Simulation summary

the EuI2(001) surface in #61 (film thickness 8.1 Å) was studied in r2SCAN meta-GGA, where its γ_surf equals 0.31 J/m^2. the ZrIrP(100) surface in #62 (film thickness 16.2 Å) was studied in HISS (remark: doubtful: it includes the strain energy of another functional's geometry), where its γ_surf equals 2.69 J/m^2. the half-Heusler TiIrAs(110) surface (film thickness 10.4 Å) was studied in r2SCAN+SOC, where its γ_surf equals 1.90 J/m^2. Within OFR2, the Sr2ZnAl3(010) surface in #8 (film thickness 11.7 Å) (remark: doubtful: it includes the strain energy of another functional's geometry) is found to have a γ_surf of 0.92 J/m^2. Within r2SCAN meta-GGA, the (10-11) surface of Sn4SbP2 in R-3m (7.0 Å film) is found to have a γ_surf of 0.47 J/m^2. Within DFT (PBEsol), the MgLaNi2P2(11-20) surface in #164 (film thickness 7.9 Å) is found to have a γ_surf of 1.28 J/m^2. The (001) surface of Ca8PN4 in F-43m (15.7 Å film) was studied in r2SCAN meta-GGA (remark: doubtful: it includes the strain energy of another functional's geometry), where its γ_surf equals 0.48 J/m^2. Within r2SCAN meta-GGA, the IrSb2(001) surface in #14 (film thickness 9.1 Å) is found to have a γ_surf of 1.09 J/m^2. the SnN2(001) surface in #205 (film thickness 10.2 Å) was studied in PET-MAD-S 1.6 (machine-learned potential), where its γ_surf equals 1.38 J/m^2. Within SevenNet-0 (machine-learned potential), the Sr2ScO3F(100) surface in #129 (film thickness 6.0 Å) is found to have a γ_surf of 0.82 J/m^2. Within PET-OMAD-S (machine-learned potential), the TaRuAu(110) surface in #107 (film thickness 4.7 Å) is found to have a γ_surf of 1.80 J/m^2. The (001) surface of Ta4Mo3 in C2/m (14.1 Å film) was studied in MACE-MPA-0 (machine-learned potential), where its γ_surf equals 3.11 J/m^2.